r2SCAN meta-GGA run on amorphous InGaZnO4 (cooled at 270 K/ps), Ga atom (bonded to 5 O; to 4 O without the defect; 2.63 Å from the defect) at interstitial H (charge +1; as a hydroxyl; nearest metals Ga at 2.6 Å, Zn at 2.7 Å, In at 2.7 Å, In at 3.0 Å and In at 3.0 Å) (remark: not checked against measurements; a learned potential made the glass; includes a lasting rearrangement of the glass; without the cell's charged background, about 0.2 eV higher per unit of positive charge; with the core hole its sign may differ) finished: Ga 1s XPS binding energy shift (initial-state approximation) referenced to the mean of all Ga sites in the defect-free film = 0.32 eV, initial-state gallium 1s core-electron binding energy minus that of the same atom without the defect = 0.09 eV